{"formula": "ZrO2 in the antipolar orthorhombic phase, space group Pbca (No. 61)", "case": "polar-phase (011) in-plane lattice, ε∥ = -3%, this phase in its lowest-energy epitaxial orientation", "xc": "PBEsol", "remark": "not checked against measurements", "shortest axis of the pseudocubic unit cell [Å]": 5.039, "intermediate pseudocubic lattice constant [Å]": 5.060, "longest pseudocubic lattice constant [Å]": 5.099}
{"formula": "Be:HfO2 in the antipolar Pbca phase, 3.12 cation% Be, with compensating V_O on 1.56% of O sites", "case": "coherent with the (001) plane of the polar phase at -2% biaxial strain, in its own most stable orientation, one SQS supercell (Hf31BeO63)", "xc": "r2SCAN", "remark": "not checked against measurements", "shortest axis of the pseudocubic unit cell [Å]": 4.944, "intermediate pseudocubic lattice constant [Å]": 5.143, "longest pseudocubic lattice constant [Å]": 5.225}
{"formula": "monoclinic P21/c HfO2 with 12.5% cation-site Ho doping and 3.12% of O sites vacant for charge compensation", "case": "no applied stress, one SQS realization with cell contents Hf28Ho4O62", "xc": "HSE06", "remark": "not checked against measurements", "shortest axis of the pseudocubic unit cell [Å]": 5.173, "intermediate pseudocubic lattice constant [Å]": 5.200, "longest pseudocubic lattice constant [Å]": 5.329}
{"formula": "La:Hf0.25Zr0.75O2 in the antipolar Pbca phase, 12.5 cation% La, with compensating V_O on 3.12% of O sites", "case": "no applied stress, one SQS realization with cell contents Zr21Hf7La4O62", "xc": "LDA", "remark": "not checked against measurements", "shortest axis of the pseudocubic unit cell [Å]": 5.043, "intermediate pseudocubic lattice constant [Å]": 5.115, "longest pseudocubic lattice constant [Å]": 5.242}